## Al₄Pt₂WTi in Pmm2, #25, Zn substituting for Al (site 2 of 4), site fraction 1/16
GGA-PBEsol results
density of states within about 0.4 eV of the Fermi energy: 0.556 states/eV per atom

## SnCdSCl₂ in Cmcm, #63, two-dimensional (2D) nanosheet, number of layers: 1
r²SCAN results
remark: doubtful: it includes the strain energy of another functional's geometry
heat of formation: -1.00 eV per atom

## α-copper indium selenide, Sb substituting for In, site fraction 1/8
GGA-PBEsol results
substitution energy: 1.67 eV

## CaLaAuSn in F-43m, Sb substituting for Sn, 1 in 8
PBEsol+D3 results
remark: doubtful: it includes the strain energy of another functional's geometry
substitution energy: -0.72 eV

## BaOsF6 in R-3m, Ca substituting for Ba, 1 in 4
r²SCAN results
substitution energy: 1.32 eV

## orthorhombic AgCsCl₂(001), 11.1 Å thick film
HSE results
valence band maximum below the vacuum level: 6.44 eV

## AuCsTe, film, in (001) orientation,, slab thickness of about 14 Å
HSE12s results
calculated smallest direct gap: 1.849 eV

## Co₉WNbTa in C2, #5, Ti substituting for Nb, site fraction 1/4
GGA-PBEsol results
remark: doubtful: it relaxed to a cell whose proportions differ from the given one's by over 8%
density of states within about 0.4 eV of the Fermi energy: 0.961 states/eV per atom

## Mg6InAl in P4/mmm, Mn substituting for Mg (next to 4 In and 8 Mg), 1 in 24
GGA-PBEsol results
substitution energy: 0.99 eV

## ZnPdY in P31m, #157
GGA-PBEsol results
density of states within about 0.4 eV of the Fermi energy: 0.644 states/eV per atom

## tricalcium dinitride (Ca₃N₂) in P3̄m1, #164, (101̄1) slab, 17.8 Å thick film
WC results
remark: doubtful: it includes the strain energy of another functional's geometry
specific surface energy: 0.74 J m⁻²

## CaLa2As2 in P4/mbm, (100) surface, 8.0 Å film
r²SCAN results
average nearest-neighbor distance ⟨d_NN⟩: 2.917 Å
vertical distance between the film's topmost and bottommost nuclei: 6.378 Å
shortest interatomic distance: 2.865 Å

## AgAuSc(110) in P4/mmm, #123, 9.9 Å thick film
HSE results
remark: doubtful: it includes the strain energy of another functional's geometry
specific surface energy: 1.20 J m⁻²

## In5N2PAs2 in R3m, (11-20) surface, 3.9 Å film
r²SCAN results
valence band maximum below the vacuum level: 5.44 eV

## AuTeH in P1̄, #2, I substituting for Te, site fraction 1/12
HSE06+D3(BJ) results
density of states within about 0.4 eV of the Fermi energy: 0.108 states/eV per atom

## KMgAuSe2 in P2/c, neutral O interstitial, 30-atom cell
HSE results
calculated maximum bandgap in the neighbourhood of the Fermi energy: 2.967 eV
calculated gap between the highest occupied and lowest unoccupied levels: 2.967 eV

## RaPo3 in P4/mbm, As substituting for Po (6-fold site), 1 in 24
HSE results
remark: doubtful
net spin magnetic moment per cell: 1 μB

## Al₄CuRuW₂ in Pmm2, #25
r²SCAN results
density of states within about 0.4 eV of the Fermi energy: 0.489 states/eV per atom

## GaCoV₂ in P4/mmm, #123, Ru substituting for Co, site fraction 1/8
GGA-PBEsol results
density of states within about 0.4 eV of the Fermi energy: 1.055 states/eV per atom
spin polarisation in the vicinity of the Fermi level: 0.66 %
net spin magnetic moment per cell: 1.498 μB
maximum site-projected spin moment: 0.468 μB

## CoSmSi₃ in Fmm2, #42, neutral vacant Sm site, 30-site supercell, all Δμ = 0 relative to the elemental phases
GGA-PBEsol results
E_f: 4.34 eV

## FePSe(001) in P2₁/c, #14, 7.9 Å thick film
r²SCAN results
average nearest-neighbor distance ⟨d_NN⟩: 2.191 Å
vertical distance between the film's topmost and bottommost nuclei: 6.397 Å
shortest interatomic distance: 2.093 Å

## MnMg₁₃(100) in C2/m, #12, 12.3 Å thick film
r²SCAN results
remark: not the ground state
net magnetic moment μ: 0.29 μ_B/atom

## barium silicide (BaSi₂) in P4₃32, #212, In substituting for Si, site fraction 1/16
BLYP results
remark: doubtful: it includes the strain energy of another functional's geometry
substitution energy: 0.05 eV

## NiHfSi₂(100) in P4/nmm, #129, 11.0 Å thick film
r²SCAN results
density of states within about 0.2 eV of the Fermi energy: 0.510 states/eV per atom

## GeSi₅(010) in P2₁/m, #11, 7.7-Å-thick slab passivated with hydrogen
GGA-PBEsol results
calculated smallest direct gap: 1.110 eV

## VPt3 in P21/m, (100) surface, 9.4 Å film
HSE results
calculated band gap: 0.00 eV

## Ni₄La₂GeSi₃ in P4̄m2, #115, neutral antisite La on the Ni sublattice (site 2 of 3), 30-site supercell, all Δμ = 0 relative to the elemental phases
GGA-PBEsol results
E_f: 2.91 eV

## Al5P3As2 in C2, (100) surface, 4.4 Å film
HLE17 results
calculated band gap: 0.00 eV

## RhTi₂C(112̄0) in R3̄m, #166, 7.4 Å thick film
HSE12 results
work function Φ: 3.21 eV

## CsBeCl3 in C2/m, (110) surface, 14.0 Å film
HSE results
valence band maximum below the vacuum level: 7.39 eV

## nickel monoselenide (NiSe) in P4₂/mnm, #136, (110) slab, 9.1 Å thick film
r²SCAN results
specific surface energy: 1.24 J m⁻²

## PtHf₃S₈ in P2/m, #10, two-dimensional (2D) nanosheet, 2-layer slab
r²SCAN results
conduction band minimum below the vacuum level: 5.13 eV